DFT results

## Ga₃AlP₃Sb [#38]
AK13 results
remark: doubtful
mean clamped-ion dielectric constant: 8.731
polarization-averaged long-wavelength refractive index: 2.955

## LaLu₃O₆ [#31]
r²SCAN results
mean clamped-ion dielectric constant: 4.572
polarization-averaged long-wavelength refractive index: 2.138